Simulation summary

When orthorhombic ordered Ta₀.₅Nb₀.₅As₀.₅P₀.₅ (Imm2) is calculated with DFT (PBEsol) (remark: without LO-TO splitting), the highest zone-center phonon is 382 cm-1. When tetragonal AgCd₂AlTe₄ (I4̄2m) (1.5 GPa) is calculated with DFT (PBEsol) (remark: without LO-TO splitting), the highest zone-center phonon is 312 cm-1. We ran r2SCAN+SOC on orthorhombic ZrNb₂WP₄ (Pmm2) and found that its density of states within about 0.2 eV of the Fermi level is 0.366 states/eV per atom. When AlB2-type TaB2 (P6/mmm) (+2.4% biaxial strain in the (10-10) plane, other dimensions held) is calculated with BEEF-vdW, the density of states within about 0.2 eV of the Fermi level is 0.388 states/eV per atom, the mean Fermi velocity is 7.842 10⁵ m/s, the energy relative to the unstrained cell is 22.57 meV/atom and the mean in-plane stress, positive in tension is 15.66 GPa. We ran hybrid DFT (HSE06) on trigonal SrMgAg₂In₂ (P3̄m1) (under +4.5% shear between [11̄00] and [0001]) (remark: without LO-TO splitting) and found that its highest zone-center phonon is 185 cm-1. When MgSc2GeO6 (P-3m1) (+0.8% biaxial strain in the (0001) plane) is calculated with GAM, the calculated band gap is 0.0 eV. When tetragonal ZnPb₄Se₂Te₃ (I4̄m2) is calculated with DFT (r2SCAN), the formation energy is -0.4 eV/atom. When MoBr6 (R-3) (at 2 GPa) is calculated with sX-LDA, the volume is 25 Å³/atom. We ran PBEsol+D3(BJ) on monoclinic Zn₃Ag₅Al₄ (Cm) and found that its density of states within about 0.4 eV of the Fermi level is 0.193 states/eV per atom. When tetragonal LuMnNO (P4/mmm) is calculated with DFT (PBEsol) (remark: not the ground state), the bulk modulus is 163 GPa. We ran HISS on Ba2Mn3As2O2 (I-4m2) and found that its magnetic moment is 0.6 μB/atom. When orthorhombic BeZn₄SeTe₄ (Imm2) (biaxially strained by +1.5% in the (100) plane, cell otherwise fixed) is calculated with DFT (r2SCAN), the static dielectric constant is 10. When Ba3ZrAl2O9 (P-3m1) is calculated with MS-B86bl, the formation energy is -2.7 eV/atom. When hexagonal SiGe₅ (P6₃mc) is calculated with DFT (PBEsol), the bulk modulus is 72 GPa. We ran mBEEF on tetragonal BeCu₂SnTe₄ (I4̄2m) (remark: doubtful: it includes the strain energy of another functional's geometry) and found that its formation energy is -0.2 eV/atom. When tetragonal Ca₂CuIn (P4/mmm) is calculated with LAK, the density of states within about 0.2 eV of the Fermi level is 0.631 states/eV per atom.